crystal, symmetry, method, E_form [eV per atom]
Ag3TeS, P21/c, r²SCAN+rVV10, 0.00
tetragonal Co2GaHf2, "P4/mbm, tetragonal", r2SCAN, -0.36
orthorhombic Ga2O5Sr2, "Pbca, orthorhombic", HSE06, -2.44
rhombohedral GeIn7P8S8Zn8, "R3m, rhombohedral", B3LYP, -0.60
tetragonal Be2Nb2Ta, "P4/mbm, tetragonal", r2SCAN, -0.17
hexagonal In4SSe3, "P6_3/mmc, hexagonal", r²SCAN+rVV10, -0.66
triclinic AgAs24N8Sn15Zn16, "P1, triclinic", r2SCAN, -0.09
orthorhombic AsCoMn, "Pnma, orthorhombic", r2SCAN, -0.30